First-principles data

HSE06 gives CoPt₂Cu intermetallic [R-3m, no. 166] a calculated bandgap energy of 0.0 eV.